DFT results

monoclinic Ag1 Cu1 Sn1 Te3 (P2₁/m, No. 11) was studied in r2SCAN, where its unit-cell parameter a equals 8.367 Å, its cell length b equals 4.319 Å and its c-axis length equals 8.848 Å.